Calculated properties

1. amorphous SiO2 with 4.1 OH per nm², bis(tert-butylimido)bis(dimethylamido)molybdenum adsorbed on a full inhibitor layer of (dimethylamino)trimethylsilane (bound by SiMe3(NMe2) + H* → SiC3H9* + C2H7N; 2.8 per nm²), less one molecule per cell,, 1.45 nm² cell: ωB97M-V//r2SCAN+rVV10 (remark: not checked against measurements; one patch of a glass that a learned potential made; the slab has a lower form) molecular ΔE$_{ads}$ (negative for binding) -0.86 eV
2. bare W(110), tetrakis(dimethylamido)zirconium adsorbed on a full inhibitor layer of (dimethylamino)trimethylsilane (bound by SiMe3(NMe2) → SiC5H14N* + ½ H2; 2.0 per nm²), less one molecule per cell,, 1.48 nm² cell: r2SCAN+rVV10 (remark: not checked against measurements) molecular ΔE$_{ads}$ (negative for binding) -2.33 eV
3. amorphous Si3N4 with 4.3 NH2 and 4.3 NH per nm², Mo(CO)6 adsorbed on a full inhibitor layer of 2,2,6,6-tetramethyl-3,5-heptanedione (enol) (bound by Hthd + NH2* → C11H19O2* + NH3; 1.7 per nm²), less one molecule per cell,, 1.16 nm² cell: rev-vdW-DF2//r2SCAN+rVV10 (remark: not checked against measurements; one patch of a glass that a learned potential made; the reference layer relaxed to a lower form; the slab has a lower form) molecular ΔE$_{ads}$ (negative for binding) -0.51 eV
4. Ru(0001) surface with a full monolayer of hydrogen adsorbed at fcc sites, (cyclopentadienyl)tris(dimethylamido)hafnium adsorbed, slab cell with a surface area of 1.01 nm²: rev-vdW-DF2//r2SCAN+rVV10 (remark: not checked against measurements; a lower, reacted state exists) molecular ΔE$_{ads}$ (negative for binding) -0.85 eV